Calculations on RbKHgO$_{2}$ (space group Cmcm, no. 63) with MACE-MPA-0 (machine-learned potential) yield a formation energy of -1.15 eV/atom. With revPBE, we obtain for zinc-blende boron phosphide(1 1 0) surface (space group F$\bar{4}$3m, no. 216) (6.4 Å film) an electron affinity of 4.93 eV. With r2SCAN, we obtain for a film with its surfaces parallel to the (0001) planes of tantalum digermanide (about 9 Å thick) a calculated band gap of 0.00 eV. With PBE, we obtain for CdZnSSe (space group P3m1) an elastic constant C44 of 17.86 GPa. With PET-OMat-S (machine-learned potential), we obtain for Hf$_{2}$Ga(1 0 1) surface (space group I4/mcm, no. 140) (6.2 Å film) a surface energy of 1.78 J/m2. Calculations on ordered AlP$_{0.4}$As$_{0.4}$Sb$_{0.2}$(0 1 0) surface (space group Imm2, no. 44) (8.1 Å film) with LDA yield an ionization energy of 5.06 eV. Calculations on Fe$_{5}$Ni (space group Cmmm, no. 65) with PBE (remark: doubtful) yield a density of states within about 0.2 eV of the Fermi level of 0.940 states/eV per atom. With RPBE, we obtain for LiAg$_{2}$(0001) surface (space group P$\bar{3}$m1, no. 164) (13.7 Å film) a work function of 3.81 eV.